First-principles data

| crystal | symmetry | theory | remark | E_form [eV/atom] |
|---|---|---|---|---|
| HfZr3Nb2N6 | P3m1 | PBE | doubtful: it includes the strain energy of another functional's geometry | -1.54 |
| ZrSiC2 | P3m1, trigonal | MACE-MPA-0 (machine-learned potential) | - | 0.04 |
| scandium indium gallium oxide Sc2InGaO6 | R3, rhombohedral | r2SCAN | doubtful: it includes the strain energy of another functional's geometry | -2.88 |
| NbReS4 | P-6m2 | LDA | - | -0.87 |
| In3AlAs3Bi | Amm2 | PW91 | doubtful: it includes the strain energy of another functional's geometry | -0.17 |
| cadmium mercury telluride CdHg2Te3 | Cm, monoclinic | LDA | doubtful: it includes the strain energy of another functional's geometry | -0.18 |
| Al3PAsSb | Imm2, orthorhombic | revPBE | - | -0.39 |
| BIn2N3 | P3m1, trigonal | LDA | - | -0.06 |
| LiAgCl2 | I41/amd | PET-MAD-S 1.6 (machine-learned potential) | - | -1.35 |
| Pb3PtSe2Te2 | Pm, monoclinic | SevenNet-0 (machine-learned potential) | - | -0.39 |
| Fe2CoPt2Ni3 | Pmm2 | PBEsol | - | -0.14 |
| tungsten platinum telluride WPt3Te8 | Imm2, orthorhombic | rev-vdW-DF2 | - | -0.04 |